First-principles data

Within PBEsol, SrCu₂O₂ (I4₁/amd, #141) (+1.5% equibiaxial strain in (001)) (remark: without LO-TO splitting) is found to have a highest optical phonon frequency at Γ of 611 1/cm.

SiSe₂F₅ (C2/m, #12) ([100], [010] shear strain component = +1.5%) was studied in r²SCAN+D3(BJ) (remark: without LO-TO splitting), where its highest optical phonon frequency at Γ equals 829 1/cm.

Within PET-OMat-S (machine-learned potential), NbMo₄ (R3̄m, #166) (remark: without LO-TO splitting) is found to have a highest optical phonon frequency at Γ of 238 1/cm.

Ti2Al (P63/mmc) was studied in PET-MAD-S 1.6 (machine-learned potential) (remark: without LO-TO splitting), where its highest optical phonon frequency at Γ equals 356 1/cm.

BaSrPdAl (R3m, #160) was studied in PBEsol (remark: without LO-TO splitting), where its highest optical phonon frequency at Γ equals 269 1/cm.

LiLuS2 (R-3m) was studied in PET-OMat-S (machine-learned potential) (remark: without LO-TO splitting), where its highest optical phonon frequency at Γ equals 286 1/cm.

LuO₃ (Cmcm, #63) (+1% equibiaxial strain in (001)) was studied in r2SCAN (remark: without LO-TO splitting), where its highest optical phonon frequency at Γ equals 1184 1/cm.

Within HSE06, CaAg₄P₂ (Cmmm, #65) (-1.6% equibiaxial strain in (001)) (remark: without LO-TO splitting) is found to have a highest optical phonon frequency at Γ of 435 1/cm.